At the PBEsol level, Ga₂InAs₃ [P3m1] (+1.6% biaxial strain in the (10-10) plane) shows a wavenumber of the lowest-lying optical phonon at the Brillouin zone centre (negative if imaginary) of 43.54 cm-1.
At the r²SCAN level, Ge₂SnN₄ [R3m] shows a calculated min. direct gap of 1.077 eV.
At the PBEsol level, NiMnNa₂O₄ [I4̄m2] shows a V/N of 10 Å^3/atom.
At the PBE level, Ni₉Fe₂Mn [P4/mmm] (+1.5% biaxial strain in the (110) plane) shows a density of states N(E) averaged over approximately E_F ± 0.4 eV of 0.834 states/eV per atom, a DOS spin polarization near E_F of -37.84 % and a highest spin magnetic moment among all atomic sites of 3.286 μB.